| compound | symmetry | case | method | remark | result |
|---|---|---|---|---|---|
| hexagonal La2O3 | P-3m1, no. 164 | Y–vacancy defect pair (YLa–VO), charge +2, on the O site with 4 La at 2.37 to 2.45 Å | r2SCAN | such values missed their lab check, which had only other elements | initial-state EB(defective) − EB(pristine) for La 3d, averaged over 3 atoms 3.2 Å from the defect center 0.13 eV; initial-state EB(defective) − EB(pristine) for La 3d, averaged over 4 atoms 4.0 Å from the defect center 0.30 eV; initial-state EB(defective) − EB(pristine) for La 3d, averaged over 2 atoms 4.7 Å from the defect center 0.00 eV; initial-state ΔBE(La 3d) vs. defect-free crystal (single atom at r = 4.9 Å from defect center) 0.31 eV |
| rhombohedral LaAlO3 | R-3c | bismuth substituting for aluminum, charge 0 | r2SCAN | such values missed their lab check, which had only other elements | initial-state ΔBE(La 3d) vs. defect-free crystal (single atom at r = 3.3 Å from defect center) 0.15 eV; average initial-state La 3d core-level shift (CLS, binding-energy scale) from pristine bulk for 3 atoms in the shell 3.4 Å from the defect center, lower in value of the shell's 2 environments -0.19 eV; mean La 3d BE shift vs. defect-free bulk in the initial-state approximation (3 atoms 3.4 Å from the defect centre, higher-valued of 2 groups at this distance) -0.09 eV; initial-state ΔBE(La 3d) vs. defect-free crystal (single atom at r = 3.5 Å from defect center) 0.03 eV; initial-state EB(defective) − EB(pristine) for Al 2p, averaged over 3 atoms 3.8 Å from the defect center -0.27 eV |